formula	symmetry	theory	result
hexagonal Ba-Cd-In-Bi compound BaCdInBi<sub>2</sub>	P6<sub>3</sub>/mmc, No. 194	r²SCAN+rVV10	calculated band gap 0.00 eV
monoclinic magnesium chromium sulfide MgCr<sub>3</sub>S<sub>4</sub>	C2/c, No. 15	DFT (r2SCAN)	energy of the lowest non-ferromagnetic order relative to the ferromagnetic state -66 meV per magnetic atom
orthorhombic lithium manganese(III) oxide (LiMnO<sub>2</sub>)	Pmmn, No. 59	r²SCAN+U	calculated band gap 1.86 eV
delta-MoN	P63mc	DFT (r2SCAN)	net magnetic moment μ 0.00 μB per atom
triclinic Al1 Cu3 Ga4 N4 V12	P1, No. 1	DFT (r2SCAN)	theoretical density 7.01 g cm⁻³; formation energy ΔE<sub>cp</sub> relative to the most competing phases 13 meV per atom; cohesion energy 4.96 eV per atom; total DOS at the Fermi energy 0.46 per eV per atom
Nb3V2Ge	P21/m	DFT (r2SCAN)	ΔH<sub>f</sub> -0.25 eV per atom
monoclinic Br2 I3 La2	P2<sub>1</sub>/m, No. 11	r²SCAN+D4	ΔH<sub>f</sub> -1.94 eV per atom
hexagonal zirconium titanium beryllium silicide Zr<sub>2</sub>TiBe<sub>3</sub>Si<sub>3</sub>	P6<sub>3</sub>/mcm, No. 193	DFT (r2SCAN)	ΔH<sub>f</sub> -0.68 eV per atom
orthorhombic O4 Si1 V2	Imma, No. 74	r²SCAN+U	atomic volume 10.2 Å³ per atom
monoclinic Ge1 La1 P2	P2<sub>1</sub>, No. 4	r²SCAN+rVV10	ΔH<sub>f</sub> -0.91 eV per atom
Ti4MnN2	Cmcm	DFT (r2SCAN)	ΔH<sub>f</sub> -1.17 eV per atom
Ba4Lu2O4(O2)3	P2/c	DFT (r2SCAN)	ΔH<sub>f</sub> -2.63 eV per atom